DFT (r2SCAN) predicts that a Hf atom occupying an In lattice site in CuAl2-type AgIn2 (1/16 substitution) has a density of states within about 0.4 eV of the Fermi level of 0.405 states/eV per atom.

LDA+SOC predicts that AlB2-type MgB2 [P6/mmm] has a density of states within about 0.4 eV of the Fermi level of 0.226 states/eV per atom.

r2SCAN+SOC gives B1 Co6 Pb1 Sn1 [F-43m] a density of states within about 0.4 eV of the Fermi level of 0.744 states/eV per atom, a largest spin moment on one atom of 1.614 μB and a largest orbital moment on one atom, in size of 0.105 μB.

hybrid DFT (HSE06) gives Co23 Cu6 Fe1 Ni6 [P31m] (remark: doubtful: the run may have ended in a false, metastable or unconverged electronic or spin state) a density of states within about 0.4 eV of the Fermi level of 0.349 states/eV per atom, a spin polarisation near the Fermi level of -38.68 % and a largest spin moment on one atom of 3.261 μB.

hybrid DFT (HSE06) gives an Al atom occupying a Fe lattice site in Fe1 Ge2 [I4/mcm] (1/8 substitution) a density of states within about 0.4 eV of the Fermi level of 0.295 states/eV per atom, a spin polarisation near the Fermi level of 13.17 %, a net spin moment of the cell of 14.98 μB and a largest spin moment on one atom of 2.986 μB.

DFT (r2SCAN) gives a Mo atom occupying a Cr lattice site in B6 Ca1 Cr2 [Immm] (1/6 substitution) a density of states within about 0.4 eV of the Fermi level of 0.393 states/eV per atom.

DFT (r2SCAN) predicts that Hf1 S3 Sn1 Te1 [Cm] has a density of states within about 0.4 eV of the Fermi level of 0.076 states/eV per atom.

hybrid DFT (HSE06) gives Co2 Ni3 Pd3 [Cm] a density of states within about 0.4 eV of the Fermi level of 0.323 states/eV per atom, a spin polarisation near the Fermi level of -32.05 % and a largest spin moment on one atom of 2.216 μB.

DFT-PBEsol predicts that a neutral Pt-on-Ni antisite (site 2 of 3) in Co1 Ni5 Pt6 [P4/mmm] (48-atom supercell) has a density of states within about 0.4 eV of the Fermi level of 1.411 states/eV per atom, a spin polarisation near the Fermi level of -38.81 %, a net spin moment of the cell of 29.49 μB and a largest spin moment on one atom of 1.962 μB.

DFT (LDA) predicts that Ru1 W1 [Pmma] has a density of states within about 0.4 eV of the Fermi level of 1.061 states/eV per atom.

DFT (r2SCAN) predicts that an Ir atom occupying a Pt lattice site (site 4 of 4) in Fe3 Pt5 [P2/m] (1/20 substitution) has a density of states within about 0.4 eV of the Fermi level of 0.635 states/eV per atom, a net spin moment of the cell of 0.069 μB and a largest spin moment on one atom of 3.397 μB.

vdW-DF-cx predicts that Ni2 Pt1 S1 Se2 Te3 [P1] has a density of states within about 0.4 eV of the Fermi level of 0.465 states/eV per atom.

optB88-vdW gives Cu1 La1 O3 [R-3c] a density of states within about 0.4 eV of the Fermi level of 0.244 states/eV per atom.

r2SCAN+rVV10 predicts that a Ta atom occupying a vanadium lattice site in Cr3 V2 [I4/mmm] (1/10 substitution) has a density of states within about 0.4 eV of the Fermi level of 0.739 states/eV per atom.

rev-vdW-DF2 gives Al1 Ge1 Ni4 [Pmc2_1] a density of states within about 0.4 eV of the Fermi level of 0.520 states/eV per atom.

r2SCAN+D3(BJ)-ATM predicts that IrPt4Pd3 [C2/m] has a density of states within about 0.4 eV of the Fermi level of 1.390 states/eV per atom.

SCAN+rVV10 gives La2 P1 Sr1 [Cm] a density of states within about 0.4 eV of the Fermi level of 1.232 states/eV per atom.

BEEF-vdW gives a Sb atom occupying a Ca lattice site in Ca6 O8 Ta1 [Fm-3m] (x_Sb = 16.7%) a density of states within about 0.4 eV of the Fermi level of 0.004 states/eV per atom.

DFT-PBEsol gives a P atom occupying a Sb lattice site in Sb1 Sr1 Y1 [I4/mmm] (x_P = 25%) a density of states within about 0.4 eV of the Fermi level of 1.027 states/eV per atom.

rMS-RPBEl predicts that Al3 Ir1 [Pnma] has a density of states within about 0.4 eV of the Fermi level of 0.259 states/eV per atom.

DFT (r2SCAN) gives a Pt atom occupying a Ni lattice site in Co1 Cu1 Ni1 Ti1 [Pmmm] (1/8 substitution) a density of states within about 0.4 eV of the Fermi level of 0.385 states/eV per atom.

hybrid DFT (HSE06) predicts that Ag2 Bi1 F8 Sr1 [P-1] (remark: doubtful: the average over energy may be far from the value at the Fermi level itself, and can even change the other way) has a density of states within about 0.4 eV of the Fermi level of 0.386 states/eV per atom.

DFT (r2SCAN) gives an Ag atom occupying an Au lattice site in Au1 Rh3 Zn4 [Pmmm] (1/4 substitution) a density of states within about 0.4 eV of the Fermi level of 0.321 states/eV per atom.

vdW-DF-cx predicts that Au substituting for Pt in PtPdGe4 [R-3m] (1 in 4) has a density of states within about 0.4 eV of the Fermi level of 0.460 states/eV per atom.